Simulation summary

SevenNet-l3i5 (machine-learned potential) run on WCo in R-3m finished: V/N = 13 Å³/atom
PBEsol run on zirconium tungsten silicide ZrWSi2 in #47 finished: ⟨vF⟩ = 5.438 10⁵ m/s